[LAK + Boltzmann transport with a constant mean free path] Mg4Ir7As6 in Im-3m, r2SCAN structure (remark: the same calculation in r2SCAN missed its lab check): Hall carrier density at 295 K from the absolute value of the average Hall coefficient = 1.13 ×10²² cm⁻³, Hall mobility at 295 K normalized to a 1 nm mean free path = 2.09 cm²/Vs
[DFT (r2SCAN)] hexagonal Ru in P6₃/mmc, (0001) cleavage through a layer of interstitial H, Γ_H = 3.95 nm⁻² (1 per 4 primitive 2D cells), cell charge q = 0, cleaved between atomic planes spaced by 2.13 Å: rigid decohesion energy at an opening of 2.2 Å = 4.836 J/m2, energy per unit area to pull the two halves far apart without relaxation = 5.243 J/m2
[transition-state theory on r2SCAN+rVV10 (no better than guessing on published processes)] bare W(110) versus amorphous Si₃N₄ with 4.3 NH₂ and 4.3 NH per nm², initial uptake of tetrakis(dimethylamido)hafnium after the inhibitor trichloro(propyl)silane (100 Pa; a layer with a one-molecule gap in each cell wherever it stays), P_prec = 10 Pa (remark: this method missed its lab check on sticking probabilities; first steps on ideal surfaces, not a film's selectivity; one patch of a glass that a learned potential made; the slab has a lower form; this approach missed its lab check on selectivity; uptake on Si3N4 may be too low; uptake on W(110) is rough): lg of the substrate-to-substrate uptake rate ratio, W(110) divided by Si₃N₄, T = 150 °C = 18.1, lg of the substrate-to-substrate uptake rate ratio, W(110) divided by Si₃N₄, T = 250 °C = 16.7
[r2SCAN+rVV10] fluorinated monoclinic HfO₂(1̄11) surface at a F coverage of 18.3 nm⁻², reaction Hf(OCH3)* + 3 F* → Hf vacancy + HfF3(OCH3)(g) at a top Hf atom (originally bonded to already come out onto the surface, 6.3 Å from its site, and has 6 F), reconstructed surface, 1.31 nm² cell (remark: not checked against measurements; includes a rearrangement of the surface; the surface has many rebuilt forms, and lower ones may exist; the surface is metastable, as it has a lower form): E_des of the etch product = 3.21 eV
[r2SCAN with HSE06 band edges] sinoite (Si₂ON₂), selenium substitutional on nitrogen (remark: an unsure finite-size correction; the host's gap may be too narrow; the carriers probably lie mostly on the host's atoms; this method missed its lab check): charge-state transition level (-1/-3) referenced to the VBM = 5.77 eV, charge-state transition level (-1/-3) under the CBM = 0.84 eV
[harmonic transition-state theory on r2SCAN+rVV10//rev-vdW-DF2] the reaction SiF3I* → SiF2I* + F* on Si-terminated C49-TiSi2(021) (axes a < c < b) (remark: the same calculation in rev-vdW-DF2 missed its lab check on barriers; the path may rise further; only an estimate, as no saddle converged): log10 of the forward rate constant in s⁻¹ at 200 °C = 8.7, log10 of the forward rate constant in s⁻¹ at 300 °C = 9.2, log10 of the forward rate constant in s⁻¹ at 400 °C = 9.6, log10 of the reactive sticking probability at 300 °C = -4.4
[HSE06 on r2SCAN geometries] non-crystalline In–Ga–Zn oxide with [In]:[Ga]:[Zn] = 2:2:1, O atom (bonded to 2 In and 1 Ga at 1.86 to 2.15 Å), quenched, defect-free, sample ID 1 (remark: such values missed their lab check; a learned potential made the glass): oxygen-17 quadrupolar coupling C_Q = 2.95 MHz
[r2SCAN + T-matrix] zinc blende GaAs, phosphorus substitutional on arsenic, charge-neutral (remark: not checked against measurements): phonon-scattering resonance frequency f_res = 3.5 THz
[hybrid DFT (HSE06)] O vacancy with 2 added H atoms near the amorphous Al₂O₃/amorphous InGa₃Zn₂O₈ interface, 0.7 Å into the a-Al₂O₃ from interface 1 (remark: one site in one model; shallow levels aren't counted; the passivant doesn't stay bonded at the defect; includes a wider rearrangement of the stack): stable charge state across the a-InGa₃Zn₂O₈ band gap = 4 e
[PBEsol ΔSCF on r2SCAN+rVV10 geometries] a-SiO₂ with OH coverage of 4.1 nm⁻², Si atom (in Cl4Si2; bonded to Cl and Si, and to 2 O of the surface) of the adsorbed product of the step O-H* + O-Si(SiCl3)Cl2* → (O)2Si(SiCl3)Cl* + HCl (earlier: Si2Cl6 binds at O-H and loses Cl as HCl; SiCl3 = trichlorosilyl), θ = 0.69 nm⁻² (remark: its lab check passed, but had no case like this; one small patch, and a learned potential made the glass; the surface is metastable, as it has a lower form; the product may have lower forms): Si 2p3/2 XPS peak position on a binding-energy scale zeroed at the adsorbate-free surface's vacuum level and calibrated with one measured line = 108.36 eV, Si 2p3/2 BE shift from the substrate signal = -0.23 eV
[DFT (PBEsol)] polar orthorhombic (Pca21) Hf0.5Zr0.5O2 with Al on 3.12% of the cation sites and F on 1.56% of the anion sites, stress-free, one quasi-random Zr16Hf15AlO63F cell (remark: not checked against measurements): direction-averaged optical permittivity = 5.24
[rev-vdW-DF2//r2SCAN+rVV10] clean AlN(0001) with N adatoms, reaction 2 N (adatoms) → N2(g) (desorption of a group V dimer) at two adatoms in neighbouring hollows (bare N and bare N), not counting the cost of moving one adatom there from the 2×2 pattern, 1.00 nm² cell (remark: not checked against measurements): ΔE_rxn (separated products) = 3.31 eV
[r2SCAN-D4//ωB97X-D3(BJ)] Cl⁺ fragment ion production via e⁻ + CrO₂Cl₂ → CrO₂Cl + Cl⁺ + 2e⁻ in the gas phase (remark: not checked against measurements; the double hybrid and the other functionals disagree): thermochemical threshold at 0 K = 16.44 eV
[r2SCAN+rVV10 with PBEsol's Born charges and ε∞] perovskite SrTiO₃/SrSnO₃ (111) superlattice, 1/1 cation-plane sequence, zero-stress P21/c monodomain, pseudocubic convention a ≤ b ≤ c, fixed-strain response at 0 K (remark: this method missed its lab check; omits the quantum motion that keeps real SrTiO3 non-polar): mean zero-frequency dielectric permittivity ε(0) = 28.5, static dielectric constant along the stacking direction = 27.0, static dielectric constant along a = 28.4, static permittivity ε_b = 28.5, static dielectric tensor component ε_cc = 28.5
[LAK on r2SCAN geometries] amorphous InGaZnO4, O atom (bonded to 2 In and 1 Zn; 3.20 Å from the defect) at an O vacancy holding one H (charge -1; as H on metal; the missing O was bonded to 1 In, 1 Ga and 1 Zn; nearest metals In at 1.8 Å, Zn at 1.9 Å, Ga at 2.1 Å, In at 2.7 Å and In at 3.5 Å) (remark: such values missed their lab check; a learned potential made the glass; it may ionize in a larger cell; metals trap two of the electrons, and in HSE06 such forms are almost never as stable as charge +1): oxygen-17 quadrupolar coupling C_Q = 4.59 MHz
[r2SCAN ΔSCF] a-In-Zn-O (cation ratio In:Zn = 1:3), O atom (of a hydroxyl; neighbours Zn at 1.97 Å (which has 4 O), Zn at 2.17 Å (5 O), Zn at 2.37 Å (5 O); H at 0.985 Å; 0.98 Å from the defect) at interstitial H (charge -1; as a hydroxyl; nearest metals Zn at 2.3 Å, Zn at 2.4 Å, Zn at 2.5 Å, Zn at 2.7 Å and Zn at 2.9 Å) (remark: a learned potential made the glass; it may ionize in a larger cell; metals trap two of the electrons, and in HSE06 such forms are almost never as stable as charge +1; includes a lasting rearrangement of the glass; without the cell's charged background, about 0.2 eV higher per unit of positive charge): oxygen 1s core-level binding energy minus its mean value in the film without defects = 0.16 eV